Formula  Symmetry  Theory  Result
TlAuPdZr  F-43m  PBEsol+DMFT  largest lasting moment of a d shell in the paramagnet 0.011 μB; largest instantaneous moment of a d shell 0.712 μB; mass enhancement of the quasiparticles 1.006
Cu4Fe3Ni  P-4m2  PBEsol+DMFT  largest lasting moment of a d shell in the paramagnet 2.258 μB; largest instantaneous moment of a d shell 2.558 μB